With WC, we obtain for the (110) surface of Fe (Fm-3m) (9.6 Å film) (remark: doubtful) a density of states N(E) averaged over approximately E_F ± 0.2 eV of 1.918 states/eV per atom.
Calculations on a (112̄0)-oriented InAlPAs surface (R3m, rhombohedral) (10.3 Å slab) with GGA-PBEsol yield a CBM depth below vacuum of 4.3 eV.